DFT results

bare Si(100), with buckled dimers (p(2×2)) versus dried amorphous SiO2, with strained, exposed Si and 1.4 free OH per nm², initial uptake of B2H6 with no inhibitor, at 10 Pa precursor / transition-state theory on rev-vdW-DF2//r2SCAN+rVV10 (no better than guessing on published processes) (remark: this method missed its lab check on sticking probabilities; first steps on ideal surfaces, not a film's selectivity; one patch of a glass that a learned potential made; the limits are for a further step that takes 1 s or no time; the slab has a lower form; this approach missed its lab check on selectivity; uptake on bare Si may be too low) / lower limit of the log10 uptake rate ratio (bare Si to dried SiO2) at 400 °C 0.5 / lower limit of the log10 uptake rate ratio (bare Si to dried SiO2) at 500 °C -1.2 / lower limit of the log10 uptake rate ratio (bare Si to dried SiO2) at 600 °C -2.6 / upper limit of log10 uptake-rate selectivity for bare Si over dried SiO2 at 400 °C 5.0 / upper limit of log10 uptake-rate selectivity for bare Si over dried SiO2 at 500 °C 6.1 / upper limit of log10 uptake-rate selectivity for bare Si over dried SiO2 at 600 °C 5.8